| Compound | Space group | System | Theory | Remark | Result |
|---|---|---|---|---|---|
| a-Al2O3/a-InGaZn4O7 stack | - | O atom (bonded to 2 Al at 1.77 to 1.79 Å and 1 In at 2.09 Å; bonded to the added In; 0.1 Å into the amorphous Al2O3 from the interface) at In on Al's site (charge 0; 0.9 Å into the amorphous Al2O3 from the interface) in a stack | HSE06 ΔSCF | atoms' shifts narrowly missed their lab check; one small model of the interface | core-level O 1s binding-energy shift (relative to the same atom without the defect) -0.42 eV |
| amorphous In-Ga-Zn oxide (In:Ga:Zn = 2:1:3) | - | hydroxyl's H at interstitial H (charge -1; with two electrons trapped on metals) | r2SCAN meta-GGA | such values missed their lab check, which had only other elements; a learned potential made the glass; most sites may ionize in a larger cell; some sites aren't minima in HSE06; most sites include a lasting rearrangement of the glass; most sites are probably less stable than at charge +1 | size of the quadrupole coupling C_Q of ²H (mean over the 4 sites where its O is bonded to 3 Zn) 0.205 MHz |
| reaction IrCp(CO)2* → IrCp(CO)* + CO* on Ir(100) | - | - | harmonic transition-state theory on rev-vdW-DF2 | this method missed its lab check on barriers; an adsorbate's ring lies on the surface, and has nearly left its metal; it probably has a faster way to split; no saddle, as the path falls straight to the products | log10 of the forward rate constant in s⁻¹ (200 °C) 11.6; log10 of the forward rate constant in s⁻¹ (300 °C) 11.8; log10 of the forward rate constant in s⁻¹ (400 °C) 12.0; log10 of the backward rate constant in s⁻¹ (300 °C, per site at unit coverages) 7.7 |
| decomposition of SiH2Cl2* to SiHCl2* + H* on Ru/Si-terminated RuSi(110) in the CsCl structure type, preloaded with 12.3 O/nm² | - | 0.97 nm² cell | RPBE//rev-vdW-DF2 | the surface itself rearranges; the layer rearranges into a lower form than its reference; an adsorbed state may be short-lived; the layer has a lower arrangement that the search missed; the search may have missed a lower arrangement of the layer; may include a further rebuilding of the surface; no saddle, and the path may rise further | energy of the proposed path's top above the separately adsorbed products 0.16 eV |
| V_Si near the interface of SiO2 on the 4H polytype of SiC, (1-100) face | - | 2.8 Å into the 4H-SiC from interface 1, at a site bonded to 4 C | HSE06 hybrid DFT | one site in one model; a metastable level; the defect moves or rebonds away from this site; this method missed its lab check | transition level above valence band of 4H-SiC (+1/0) 2.07 eV; transition level below conduction band of 4H-SiC (+1/0) 1.07 eV; transition level above valence band of amorphous SiO2 (+1/0) 4.22 eV; transition level below conduction band of amorphous SiO2 (+1/0) 3.25 eV; transition level above valence band of 4H-SiC (0/-1) 1.93 eV; transition level below conduction band of 4H-SiC (0/-1) 1.21 eV |
| a free-standing (101) film of 6 cation layers cut from rutile (P42/mnm) GeO2 | - | in-plane lattice relaxed, with areas as cut, bare | PBEsol on r²SCAN+rVV10 geometries | not checked against measurements | surface energy (mean of both faces) 1.6 J/m2; energy relative to the bulk rutile (P42/mnm) phase 391.7 meV per cation; magnitude of the difference between its faces' vacuum levels 0.00 eV |
| H-terminated Ge(111) (one H per top Ge atom) with 4.8 H per nm² replaced by Cl | - | 1.25 nm² cell | r²SCAN+rVV10 | this method missed its lab check on level shifts | highest occupied level of the slab's upper half (relative to vacuum) -5.87 eV; lowest unoccupied level of the slab's upper half (relative to vacuum) -5.11 eV |
| exchange reaction SiF4(g) + TiCl4(g) → SiClF3(g) + TiCl3F(g) | - | - | ωB97M-V//ωB97X-D3(BJ) | - | Eckart tunneling factor at the highest transition state (100 °C) 1; Eckart tunneling factor at the highest transition state (200 °C) 1; Eckart tunneling factor at the highest transition state (300 °C) 1; Eckart tunneling factor at the highest transition state (400 °C) 1 |
| α-quartz SiO2(10-10) with 7.6 vicinal silanols per 100 Å² | - | etch step (*O)3Si(OH) + H2O(g) + H2O(g) → (*O)2Si(OH)2 + *OH + H2O(g) (H2O breaking the Si-O back bond, with a second H2O as the proton's relay), 1.31 nm² cell | HSE06-D3(BJ)//r²SCAN+rVV10 with a ωB97M-V cluster correction | r2SCAN+rVV10 missed its lab check on barriers; a lower path may exist | activation barrier (from the adsorbed state) 2.44 eV; transition-state energy (relative to the separated reactants) 1.20 eV; reverse barrier (from the adsorbed products) 0.07 eV |
| Ge-N bond breaking at the oxidized surface of germanium nitride (modeled by the cluster GeF3-NH2) by an aqueous F⁻ etchant | - | 3 further explicit waters, etchant at 1 mol/L, associative path | LC-ωPBE-D3(BJ)/SMD//B3LYP-D4 | this method missed its lab check | Gibbs energy barrier at 25 °C (largest rise from the reactants or any minimum reached first) 75.4 kJ/mol; log10 of the Eyring rate per bond in s⁻¹ (25 °C, 1 mol/L of etchant) -0.4 |
| S-for-anion substituted P42/nmc HfO2, 3.12% of the anion sites | - | stress-free, Hf32O62S2 cell | HSE06 hybrid DFT | the same calculation in r2SCAN+rVV10 missed its lab check; the tetragonal cell is distorted, and is tetragonal only on average | mean static permittivity (at fixed strain) 30.4; lowest principal static permittivity (at fixed strain) 23.0; middle principal static permittivity (at fixed strain) 29.4; highest principal static permittivity (at fixed strain) 38.9 |
| In-Ga-O in the amorphous phase (In:Ga at. ratio 1:2) | - | In atom (bonded to 5 O at 2.06 to 2.34 Å), defect-free, quenched sample 5 | r²SCAN with semicore states | such values missed their lab check, which had only other elements; a learned potential made the glass | quadrupole coupling C_Q of ¹¹⁵In -162 MHz |
| zinc-blende SiGe | - | chromium-on-silicon substitution, an ordered alloy, charge -1, spin 3/2, about C3v symmetry, nucleus: Si with 4 Ge at 2.37 to 2.40 Å, 4.07 Å from the atom with the most spin, mean of 3 alike | DD-PBE0 on HSE06 geometries | may be spin-contaminated | net spin on the atom (in its Voronoi cell) 0.018 electrons |
| HfSiO4 (hafnium orthosilicate) | I41/amd | silicon-on-hafnium antisite neighboring a silicon-on-hafnium antisite, charge +1, spin 1/2, about C1 symmetry, nucleus: Hf with 8 O at 1.98 to 2.35 Å, 2.35 Å from the atom with the most spin | HSE06 hybrid DFT | the isotropic part lacks core polarization | isotropic ¹⁷⁷Hf hyperfine coupling a -12.0 MHz; axial ¹⁷⁷Hf hyperfine coupling b (A∥ = a + 2b) -0.48 MHz |
| monoclinic zirconium oxide | P21/c | iridium-on-zirconium substitution, net spin 1 μB at charge -4 and 0 μB at charge -5 | r2SCAN meta-GGA | it has rearranged away from the named sites; one charge is never the lowest (negative U); the host also self-traps holes; such energies were too low in their lab check | vertical emission energy if radiative (hole capture at charge -5) 2.58 eV |
| V at an Ta site in a-Cu50Ta50 | - | mean over sites | RPBE on r²SCAN geometries | not checked against measurements; a learned potential made the glass; only 2 sites gave a value | substitution energy (against bulk V and bulk Ta) 0.11 eV |
| In-Zn-O in the amorphous phase (In:Zn at. ratio 1:2) | - | In atom (bonded to 5 O; 3.79 Å from the defect) at an O vacancy holding one H (charge -1; as H on metal; the missing O was bonded to 2 In and 2 Zn; nearest metals Zn at 1.9 Å, In at 2.1 Å, Zn at 2.4 Å, In at 2.5 Å and Zn at 2.9 Å) | r2SCAN meta-GGA | not checked against measurements; a learned potential made the glass; it may ionize in a larger cell; metals trap two of the electrons, and in HSE06 such forms are almost never as stable as charge +1; includes a lasting rearrangement of the glass; without the cell's charged background, about 0.2 eV higher per unit of positive charge; with the core hole its sign may differ | initial-state In 1s binding-energy shift (relative to its element's mean in the defect-free film) -0.11 eV; initial-state In 1s binding-energy shift (relative to the same atom without the defect) -0.17 eV |
| zinc-blende gallium(III) arsenide | - | platinum in an interstitial position, charge +1, spin 1/2, about C1 symmetry, nucleus: As with 4 Ga at 2.41 to 2.47 Å, 3.93 Å from the atom with the most spin | HSE06 hybrid DFT | - | quadrupole coupling eQVzz/h of ⁷⁵As 28.8 MHz; field-gradient asymmetry η 0.35; net spin on the atom (in its Voronoi cell) 0.028 electrons; net s spin on the atom (in its PAW sphere) 0.001 electrons; net p spin on the atom (in its PAW sphere) 0.016 electrons |
| hexagonal gallium(III) nitride | - | calcium-on-gallium substitution neighboring beryllium in an interstitial position, charge +1 | r2SCAN meta-GGA | - | Bader charge of N (mean over 2 atoms 3.5 Å from the defect's centre) -1.67 e; Bader charge of Ga (mean over 2 atoms 3.8 Å from the defect's centre) 1.59 e; Bader charge of Ga (one atom 3.9 Å from the defect's centre) 1.56 e; Bader charge of N (one atom 4.5 Å from the defect's centre) -1.61 e |
| ClF3 adsorbed on amorphous HfO2 with 6.7 F per nm² | - | coverage 0.84 per nm², intact | r²SCAN+rVV10 | partly dissociated, with a bond stretched by over 18%; one small patch, and a learned potential made the glass; the surface is metastable, as it has a lower form; at best metastable, as a reacted form is lower in r2SCAN+rVV10 | deformation energy of the surface 0.67 eV; deformation energy of the adsorbate 0.79 eV; interaction energy of the deformed adsorbate and surface -2.66 eV; nonlocal dispersion term of the adsorption energy -0.26 eV; zero-point energy change on adsorption 0.03 eV; highest harmonic wavenumber of the adsorbate 673 cm-1 |
| 2H-tungsten(IV) selenide | - | tungsten vacancy neighboring hydrogen in an interstitial position, 2H polytype, at the measured lattice, charge -2, Cs but nearly C2v symmetry | r2SCAN meta-GGA | - | mean distance from H to 2 W neighbours (for the defect's H) 1.869 Å; net spin moment 1 μB |
| bare Ni(111) | - | ordered monolayer of the thiol C12H23F3S (R-SH → RS* + ½ H2, R = 12,12,12-trifluorododecyl), 3.85 molecules per nm², 1 per cell | optB88-vdW on rev-vdW-DF2 geometries | this kind of calculation missed its lab check; such changes were mostly too negative; noisy by about 0.05 eV | change in work function on coating 0.03 eV |
| wurtzite aluminium nitride | - | chromium-on-aluminum substitution, charge -1, 4 unpaired electrons | r2SCAN meta-GGA | - | displacement of Cr from the lattice site 0.01 Å |
| an extra Ag atom in amorphous La2O3 | - | Fermi level at mid-gap | r2SCAN meta-GGA | not checked against measurements; a learned potential made the glass | most stable charge state 1 e |